[DFT-r2SCAN] amorphous Ga-Zn oxide (Ga:Zn = 5:1), O atom (bonded to 2 Ga and 1 Zn; 3.97 Å from the defect) at an O vacancy holding two H (charge 0; as two H on metals; the missing O was bonded to 3 Ga; nearest metals Ga at 1.7 Å, Ga at 1.9 Å, Ga at 2.0 Å, Ga at 3.2 Å and Zn at 3.2 Å) (remark: not checked against measurements; a learned potential made the glass; includes a lasting rearrangement of the glass; with the core hole its sign may differ): initial-state chemical shift of the O 1s binding energy from its mean in the defect-free film = 0.02 eV, initial-state O 1s core-level shift (CLS) from the same atom's binding energy in the pristine structure = -0.14 eV
[DFT-r2SCAN] amorphous In-Ga-Zn-O (In:Ga:Zn = 1:4:1), O atom (bonded to 1 In, 2 Ga and 1 Zn; 3.48 Å from the defect) at interstitial H (charge -1; as a hydroxyl; nearest metals Ga at 2.5 Å, Zn at 2.7 Å, In at 2.7 Å, Ga at 3.0 Å and In at 3.0 Å) (remark: not checked against measurements; a learned potential made the glass; it may ionize in a larger cell; metals trap two of the electrons, and in HSE06 such forms are almost never as stable as charge +1; includes a lasting rearrangement of the glass; without the cell's charged background, about 0.2 eV higher per unit of positive charge; with the core hole its sign may differ): initial-state chemical shift of the O 1s binding energy from its mean in the defect-free film = 0.16 eV, initial-state O 1s core-level shift (CLS) from the same atom's binding energy in the pristine structure = -0.07 eV
[DFT-r2SCAN] amorphous In-Ga-Zn-O (In:Ga:Zn = 4:1:1), O atom (neighbours Zn at 1.91 Å (which has 4 O), In at 2.07 Å (5 O), In at 2.15 Å (4 O); 3.46 Å from the defect) at an O vacancy (charge 0; the missing O was bonded to 3 In and 1 Zn; nearest metals In at 1.9 Å, In at 2.2 Å, Zn at 2.5 Å, In at 2.6 Å and Ga at 3.2 Å) (remark: not checked against measurements; a learned potential made the glass; with the core hole its sign may differ): initial-state chemical shift of the O 1s binding energy from its mean in the defect-free film = -0.40 eV, initial-state O 1s core-level shift (CLS) from the same atom's binding energy in the pristine structure = -0.74 eV
[DFT-r2SCAN] non-crystalline InGaZnO4 formed by cooling at 270 kelvin per picosecond, O atom (bonded to 2 In, 1 Ga and 1 Zn; 3.98 Å from the defect) at interstitial H (charge +1; as a hydroxyl; nearest metals Zn at 2.3 Å, Zn at 2.6 Å, In at 2.7 Å, Ga at 2.7 Å and Zn at 2.7 Å) (remark: not checked against measurements; a learned potential made the glass; without the cell's charged background, about 0.2 eV higher per unit of positive charge; with the core hole its sign may differ): initial-state chemical shift of the O 1s binding energy from its mean in the defect-free film = -0.11 eV, initial-state O 1s core-level shift (CLS) from the same atom's binding energy in the pristine structure = 0.01 eV
[DFT-r2SCAN] amorphous In-Ga oxide (In:Ga = 1:2), O atom (bonded to 3 Ga; 2.62 Å from the defect) at interstitial H (charge -1; as a hydroxyl; nearest metals Ga at 2.4 Å, Ga at 2.6 Å, In at 2.6 Å, Ga at 2.7 Å and In at 3.0 Å) (remark: not checked against measurements; a learned potential made the glass; metals trap two of the electrons, and in HSE06 such forms are almost never as stable as charge +1; without the cell's charged background, about 0.2 eV higher per unit of positive charge; with the core hole its sign may differ): initial-state chemical shift of the O 1s binding energy from its mean in the defect-free film = 0.56 eV, initial-state O 1s core-level shift (CLS) from the same atom's binding energy in the pristine structure = 0.13 eV
[DFT-r2SCAN] Ga2O3 with an amorphous structure, O atom (bonded to 4 Ga; to 3 Ga without the defect; 3.95 Å from the defect) at interstitial H (charge +1; as a hydroxyl; nearest metals Ga at 2.3 Å, Ga at 2.4 Å, Ga at 2.4 Å, Ga at 2.5 Å and Ga at 2.9 Å) (remark: not checked against measurements; a learned potential made the glass; without the cell's charged background, about 0.2 eV higher per unit of positive charge; with the core hole its sign may differ): initial-state chemical shift of the O 1s binding energy from its mean in the defect-free film = -0.05 eV, initial-state O 1s core-level shift (CLS) from the same atom's binding energy in the pristine structure = 0.66 eV
[DFT-r2SCAN] amorphous In-Ga-Zn oxide (In:Ga:Zn = 2:1:3), O atom (bonded to 4 Zn; 2.88 Å from the defect) at an O vacancy holding one H (charge +1; as H on metal; the missing O was bonded to 1 In, 1 Ga and 2 Zn; nearest metals Zn at 1.8 Å, Zn at 1.9 Å, In at 2.2 Å, Ga at 2.3 Å and Zn at 3.4 Å) (remark: not checked against measurements; a learned potential made the glass; without the cell's charged background, about 0.2 eV higher per unit of positive charge; with the core hole its sign may differ): initial-state chemical shift of the O 1s binding energy from its mean in the defect-free film = 0.05 eV, initial-state O 1s core-level shift (CLS) from the same atom's binding energy in the pristine structure = 0.26 eV
[DFT-r2SCAN] amorphous In-Zn oxide (In:Zn = 2:1), O atom (bonded to 2 In and 1 Zn; 3.35 Å from the defect) at interstitial H (charge -1; as a hydroxyl; nearest metals In at 2.4 Å, In at 2.5 Å, Zn at 2.6 Å, In at 2.7 Å and In at 2.8 Å) (remark: not checked against measurements; a learned potential made the glass; it may ionize in a larger cell; metals trap two of the electrons, and in HSE06 such forms are almost never as stable as charge +1; includes a lasting rearrangement of the glass; without the cell's charged background, about 0.2 eV higher per unit of positive charge; with the core hole its sign may differ): initial-state chemical shift of the O 1s binding energy from its mean in the defect-free film = -0.02 eV, initial-state O 1s core-level shift (CLS) from the same atom's binding energy in the pristine structure = 0.02 eV
[DFT-r2SCAN] amorphous Ga-Zn mixed oxide with a molar Ga-to-Zn ratio of 2:1, O atom (bonded to 3 Ga; 3.75 Å from the defect) at interstitial H (charge +1; as a hydroxyl; nearest metals Zn at 2.3 Å, Ga at 2.4 Å, Ga at 2.9 Å, Zn at 3.0 Å and Ga at 3.1 Å) (remark: not checked against measurements; a learned potential made the glass; includes a lasting rearrangement of the glass; without the cell's charged background, about 0.2 eV higher per unit of positive charge; with the core hole its sign may differ): initial-state chemical shift of the O 1s binding energy from its mean in the defect-free film = -0.05 eV, initial-state O 1s core-level shift (CLS) from the same atom's binding energy in the pristine structure = 0.34 eV
[DFT-r2SCAN] amorphous In-Ga-Zn-O (In:Ga:Zn = 3:1:1), O atom (bonded to 4 In; 2.95 Å from the defect) at interstitial H (charge +1; as a hydroxyl; nearest metals Zn at 2.3 Å, Zn at 2.5 Å, In at 2.6 Å, In at 2.8 Å and In at 2.8 Å) (remark: not checked against measurements; a learned potential made the glass; includes a lasting rearrangement of the glass; without the cell's charged background, about 0.2 eV higher per unit of positive charge; with the core hole its sign may differ): initial-state chemical shift of the O 1s binding energy from its mean in the defect-free film = -0.17 eV, initial-state O 1s core-level shift (CLS) from the same atom's binding energy in the pristine structure = -0.28 eV
[DFT-r2SCAN] amorphous In-Ga-Zn-O (In:Ga:Zn = 2:1:2), O atom (bonded to 3 In and 1 Zn; 3.74 Å from the defect) at an O vacancy (charge 0; the missing O was bonded to 1 In and 3 Zn; nearest metals Zn at 1.5 Å, In at 1.9 Å, Zn at 2.3 Å, Zn at 2.5 Å and Zn at 3.7 Å) (remark: not checked against measurements; a learned potential made the glass; with the core hole its sign may differ): initial-state chemical shift of the O 1s binding energy from its mean in the defect-free film = -0.12 eV, initial-state O 1s core-level shift (CLS) from the same atom's binding energy in the pristine structure = -0.26 eV
[DFT-r2SCAN] amorphous In-Zn mixed oxide with a molar In-to-Zn ratio of 1:1, O atom (bonded to 4 In; 2.75 Å from the defect) at an O vacancy holding one H (charge +1; as H on metal; the missing O was bonded to 3 In and 1 Zn; nearest metals Zn at 1.8 Å, In at 2.2 Å, In at 2.3 Å, In at 2.8 Å and In at 2.9 Å) (remark: not checked against measurements; a learned potential made the glass; without the cell's charged background, about 0.2 eV higher per unit of positive charge; with the core hole its sign may differ): initial-state chemical shift of the O 1s binding energy from its mean in the defect-free film = 0.43 eV, initial-state O 1s core-level shift (CLS) from the same atom's binding energy in the pristine structure = 0.05 eV
[DFT-r2SCAN] amorphous In-Ga oxide (In:Ga = 1:5), O atom (bonded to 3 Ga; 2.50 Å from the defect) at an O vacancy (charge 0; the missing O was bonded to 4 Ga; nearest metals Ga at 1.9 Å, Ga at 1.9 Å, Ga at 2.4 Å, Ga at 2.8 Å and Ga at 3.1 Å) (remark: not checked against measurements; a learned potential made the glass; includes a lasting rearrangement of the glass; with the core hole its sign may differ): initial-state chemical shift of the O 1s binding energy from its mean in the defect-free film = 0.24 eV, initial-state O 1s core-level shift (CLS) from the same atom's binding energy in the pristine structure = 0.11 eV
[DFT-r2SCAN] amorphous In-Ga-Zn-O (In:Ga:Zn = 2:3:1), O atom (bonded to 2 In and 1 Zn; 2.91 Å from the defect) at an O vacancy (charge 0; the missing O was bonded to 3 In; nearest metals In at 1.4 Å, In at 2.1 Å, In at 2.2 Å, Ga at 3.1 Å and Zn at 3.3 Å) (remark: not checked against measurements; a learned potential made the glass; with the core hole its sign may differ): initial-state chemical shift of the O 1s binding energy from its mean in the defect-free film = -0.62 eV, initial-state O 1s core-level shift (CLS) from the same atom's binding energy in the pristine structure = -0.20 eV
[DFT-r2SCAN] amorphous In-Ga-Zn oxide (In:Ga:Zn = 3:2:1), O atom (bonded to 1 In and 2 Ga; 3.96 Å from the defect) at interstitial H (charge +1; as a hydroxyl; nearest metals Zn at 2.3 Å, In at 2.4 Å, In at 2.6 Å, In at 2.7 Å and In at 3.5 Å) (remark: not checked against measurements; a learned potential made the glass; without the cell's charged background, about 0.2 eV higher per unit of positive charge; with the core hole its sign may differ): initial-state chemical shift of the O 1s binding energy from its mean in the defect-free film = 0.72 eV, initial-state O 1s core-level shift (CLS) from the same atom's binding energy in the pristine structure = 0.15 eV
[DFT-r2SCAN] amorphous In-Zn mixed oxide with a molar In-to-Zn ratio of 5:1, O atom (bonded to 4 In; 3.88 Å from the defect) at interstitial H (charge +1; as a hydroxyl; nearest metals Zn at 2.5 Å, In at 2.6 Å, In at 2.6 Å, In at 3.0 Å and Zn at 3.2 Å) (remark: not checked against measurements; a learned potential made the glass; without the cell's charged background, about 0.2 eV higher per unit of positive charge; with the core hole its sign may differ): initial-state chemical shift of the O 1s binding energy from its mean in the defect-free film = -0.10 eV, initial-state O 1s core-level shift (CLS) from the same atom's binding energy in the pristine structure = 0.10 eV